Within SevenNet-l3i5 (machine-learned potential), CoIrGe₂ (cobalt iridium germanide) (Pmc2₁) (remark: without LO-TO splitting) is found to have an ω_max(Γ) of 271 cm-1.